DFT results

We ran ωB97X-D3(BJ) on the gas-phase conversion of BCl3 to BCl2NHNH2 via protonolysis by N2H4 with release of HCl and found that its newly formed B–N bond distance in product 1 is 1.39 Å, its Mayer bond index for the B-N bond formed in the first product is 1.53, its q_B (Hirshfeld, product 1) is 0.16 e, its newly formed H–Cl bond distance in product 2 is 1.28 Å and its H-Cl Mayer BO (bond formed, product 2) is 0.99.
We ran ωB97X-D3(BJ) on the reactant complex of the gas-phase ligand exchange Cu(iPr-amd) + BH3 → CuH + BH2N(C(CH3)(NCH(CH3)2))(CH(CH3)2) (singlet; iPr-amd: N,N'-diisopropylacetamidinate) and found that its d(B–N) for the bond formed by the reaction is 3.18 Å and its Mayer bond order for the boron–nitrogen bond established in the course of the reaction is 0.13.